According to r2SCAN+rVV10, Ni4GaSn2Sb [I4/mmm] has a D(E) averaged from about 0.2 eV below to about 0.2 eV above EF of 0.633 states/eV per atom.

At the WC level, InGeTe2 [Imma] shows a D(E) averaged from about 0.4 eV below to about 0.4 eV above EF of 0.369 states/eV per atom.

According to HSE06 hybrid DFT, MgBH5 [C2/c] has a me* of 0.61 m_0.

According to r2SCAN meta-GGA, BaNbAs2 [R-3m] has a heat of formation of -0.86 eV/atom.